DFT results

Task: estimate the CHGNet 0.3.0 (machine-learned potential) result for B2 AuLu [Pm-3m] (biaxial ε∥ = -1.5%, (001) plane).
Answer: elastic strain energy 1.962 meV per atom and mean in-plane normal stress in the tension-positive convention -0.894 GPa

Q: What does DFT-PBE give for HfZrC2 [P4/nmm]?
A: The theoretical band gap Eg is 0.0 eV.